PtSi (platinum silicide) [#62], freestanding 0.6-nm-thick (001)-oriented thin film, 8 atomic planes, Si termination top and bottom, bulk-truncated d12(Si–Pt) = 0.66 Å, 300 K, I ∥ [010] | PBEsol + non-self-consistent spin-orbit coupling on rescaled r2SCAN geometries (remark: not checked against measurements) | ballistic electrical conductance per unit width with a rigid -0.2 eV shift of the Fermi level: 7.38 G₀/nm | ballistic electrical conductance per unit width with a rigid -0.1 eV shift of the Fermi level: 7.06 G₀/nm | ballistic electrical conductance per unit width with a rigid +0.1 eV shift of the Fermi level: 6.65 G₀/nm | ballistic electrical conductance per unit width with a rigid +0.2 eV shift of the Fermi level: 6.25 G₀/nm
Ir (iridium) [#225], freestanding 1.78-nm-thick (111)-oriented thin film, thickness: 8 atomic layers, top-side adsorbate: ordered H at 7.8 atoms/nm², temperature: 300 K, transport direction: [10-1] | PBEsol + non-self-consistent spin-orbit coupling on rescaled r2SCAN geometries (remark: not checked against measurements) | ballistic electrical conductance per unit width with a rigid -0.2 eV shift of the Fermi level: 31.2 G₀/nm | ballistic electrical conductance per unit width with a rigid -0.1 eV shift of the Fermi level: 30.4 G₀/nm | ballistic electrical conductance per unit width with a rigid +0.1 eV shift of the Fermi level: 29.5 G₀/nm | ballistic electrical conductance per unit width with a rigid +0.2 eV shift of the Fermi level: 29.1 G₀/nm